Calculated properties

formula; functional; result
Pt₃Sn/Ru(0001) surface at 100 Pa and 160 °C; our DFT code (PBE); "min. ΔEex with the 2nd layer 1.07 eV; activation energy for O + H 0.47 eV; barrier to reaction between OH and H 0.34 eV; log10 of the surface cleaning time in seconds -0.09"
Ir/Re/Ru(0001) surface (T = 80 °C, p = 100 Pa); RPBE; "min. ΔEex with the 2nd layer 0.34 eV; activation energy for O + H 0.90 eV"
Pt overlayer on Pd(111) at a temperature of 250 °C and a pressure of 10000 Pa; RPBE; "min. ΔEex with the 2nd layer -0.03 eV; barrier to reaction between OH and H 0.30 eV"
Pt overlayer on Ru(0001) at a temperature of 300 °C and a pressure of 100 Pa; RPBE; "min. ΔEex with the 2nd layer 0.93 eV; activation energy for O + H 0.73 eV; barrier to reaction between OH and H 0.31 eV"
Pt/Rh(111) at +0.5% strain, 180 °C, 10000 Pa; RPBE; "min. ΔEex with the 2nd layer 0.43 eV; activation energy for O + H 0.84 eV; barrier to reaction between OH and H 0.23 eV"
Os/Re/Ru(0001) surface (T = 200 °C, p = 100 Pa); VASP (RPBE); "min. ΔEex with the 2nd layer 0.37 eV; barrier to reaction between OH and H 0.91 eV; log10 of the surface cleaning time in seconds 6.94"
Pt3In/Ru(0001) at −2% strain, 25 °C, 1 Pa; RPBE; "min. ΔEex with the 2nd layer 1.30 eV; activation energy for O + H 0.49 eV; barrier to reaction between OH and H 0.16 eV"
+2% strained Os(0001) at 10000 Pa and 400 °C; RPBE; "min. ΔEex with the 2nd layer 0.00 eV; activation energy for O + H 1.67 eV; barrier to reaction between OH and H 0.86 eV"
Rh₃Pt/Ru(0001) (ε = −2%, T = 320 °C, p = 10000 Pa); RPBE; "min. ΔEex with the 2nd layer 0.45 eV; activation energy for O + H 1.05 eV; barrier to reaction between OH and H 0.67 eV"
+2% strained Cu(111) at 10000 Pa and 100 °C; our DFT code (PBE); "min. ΔEex with the 2nd layer 0.00 eV; activation energy for O + H 1.13 eV; log10 of the surface cleaning time in seconds 1.63"
Pt/Ru(0001) with an interlayer of Ni (200 °C); our DFT code (PBE); "min. ΔEex with the 2nd layer 0.33 eV; M–CO stretching frequency of atop CO 472 cm^-1; wavenumber of the C–O stretching vibration of CO adsorbed atop 2068 cm^-1; temperature at which desorption occurs 375 K; CO* coverage 0.25 ML"
Rh overlayer on Ru(0001) at a temperature of 160 °C and a pressure of 10000 Pa; our DFT code (PBE); "min. ΔEex with the 2nd layer 0.35 eV; activation energy for O + H 1.18 eV; barrier to reaction between OH and H 0.78 eV; log10 of the surface cleaning time in seconds -0.19"